Calculated properties

formula & symmetry & system & functional & remark & result \\
\hline
SiO2 film on the Si(110) substrate & - & Si atom (bonded to 1 H at 1.46 Å and 3 O at 1.60 to 1.63 Å; 4.3 Å into the amorphous SiO2 from the interface) in a stack & PBEsol ΔSCF on HSE06 geometries & atoms' shifts narrowly missed their lab check; one small model of the interface; the frozen core made Si's shifts 12% too large in test molecules; includes this model's interface dipole & Si 2p core-electron binding energy shift (ΔCEBE), with the average inside the silicon set to zero 2.89 eV; initial-state contribution to the Si 2p core-level shift relative to the mean line inside the Si 0.63 eV; final-state term of ΔEB(Si 2p) relative to the mean line in the Si interior 2.26 eV \\
a Ge dangling bond (backed by two Ge and one Si) near the interface of SiO2 on relaxed Si0.25Ge0.75(001) & - & 0.5 Å into the Si0.25Ge0.75 from interface 2, total charge +1, reaction: Ge-H + H in a bond of the channel → bare Ge + H2 & HISS & one path at one site in one model; the same calculation in HSE06 missed its lab check & forward barrier height 1.67 eV; energy of the transition state relative to the final state 0.87 eV; energy difference between final and initial states, E_f − Ei 0.79 eV \\
AlEt3 adsorbed on bare Si0.5Ge0.5(100), with buckled dimers (p(2×2)) & - & coverage 0.82 per nm², reacted: split into AlC4H10 (on Ge) and C2H5 (on Si), 1 Al-C bond opened & HSE06-D3//r²SCAN+rVV10 & the same calculation in r2SCAN+rVV10 missed its lab check; one random arrangement of the alloy; counts from the monomer, though the vapour can be largely dimers; other products may be lower & E_ads for reactive adsorption from the gas phase (negative if exothermic) -2.95 eV \\
NH3 on Cl- and NH-terminated β-Si3N4(0001) (6.0 and 6.0 per nm², respectively) & - & non-dissociative adsorption, θ = 0.67 nm⁻² & HSE06-D3//r²SCAN+rVV10 & not checked against measurements & energy of adsorption, negative when adsorption is favorable -0.18 eV \\
wurtzite GaN & P63mc & Tc on Ga's site, net spin 2 μB at charge +2 and 1 μB at charge +1 & HSE & such values missed their lab check & emission linewidth at 0 K for electron capture by the +2 charge state 0.39 eV; emission FWHM at 0 K for hole capture in charge state +1 0.40 eV \\
shorted FeCAP made of (001)-oriented Pca21 HfO2 and Mo(110) electrodes & - & 4 cation planes thick, bcc Mo strained to fit the film, abrupt single-domain model, polarization counted from cubic fluorite, at the interface that the polarization points away from & r²SCAN+rVV10 & not checked against measurements & height of the first electrode layer above the film's outermost cations 2.80 Å; out-of-plane buckling of the electrode's atomic layer adjacent to the film 0.27 Å; electrode Bader charge (half nearest the interface) 3.22 e/nm²; mean O Bader charge (outermost O sites of the film) -1.24 e; maximum height of the film's O atoms above its outermost cation plane 1.50 Å \\
α-quartz SiO2 & P3221 & C on Si's site next to interstitial Na, charge +1, C1 symmetry, local vibrational mode: the 3rd highest of 5, in a phonon gap & PBEsol at r²SCAN's lattice & its lab check passed, but had no case like this & wave number within the harmonic approximation 932 cm⁻¹ \\
gas-phase fragmentation of precursor ion C2F3Cl⁺ to product ion CFCl⁺ and neutral CF2 & - & parent molecule: chlorotrifluoroethylene & ωB97M-V//ωB97X-D3(BJ) & not checked against measurements & D(0 K) 4.05 eV \\
V_O with 2 N substituting for 2 adjacent O, near the amorphous HfO2/amorphous In2O3 interface & - & in the amorphous In2O3, 1.3 Å away from interface 1 & HSE & one site in one model; this method missed its lab check & isotropic HFCC (14N) of the atom with the largest spin population, charge state +1 21.2 MHz \\
freestanding HfO2 membrane with (011) faces and 8 cation layers, derived from the monoclinic P21/c polymorph & - & under +1.5% biaxial strain, clean surfaces & r²SCAN+rVV10 & not checked against measurements & d_1,2 (cation layers numbered from the surface, mean of both surfaces) 1.197 Å; d_2,3 (cation layers numbered from the surface, mean of both surfaces) 2.289 Å; d_3,4 (cation layers numbered from the surface, mean of both surfaces) 1.431 Å; d_4,5 (cation layers numbered from the surface, mean of both surfaces) 2.179 Å \\
bare Pnma-NiSi(010) (shortest cell edge along b) & - & F atom (in F5Mo; bonded to Mo, and to Ni of the surface) of reacted MoF6 (split into F4Mo (on Ni and Si) and 2 × F (on Si)), adsorption density 0.89 nm⁻² & PBEsol ΔSCF on r²SCAN+rVV10 geometries & not checked against measurements; the thin slab distorts; the surface is metastable, as it has a lower form; other products may be lower & ΔEB(F 1s) relative to Mo-bonded F in MoF6 gas with the surface's pre-adsorption work function added -4.25 eV \\
TiO2 in the rutile structure with Mg on 1 of the Ti sites and 1 O site left vacant in 8 formula units & - & most energetically favorable configuration examined, (110) film with -2% biaxial misfit strain, symmetry Cm, ideal rutile parent-cell axes a ≤ b & DFT-LDA & not checked against measurements; for one orientation of the dopants & a 4.551 Å; unit-cell dimension b 4.551 Å; c lattice parameter 2.893 Å; Vf.u. 29.91 Å3; maximum lattice angle deviation from 90° 3.4 deg \\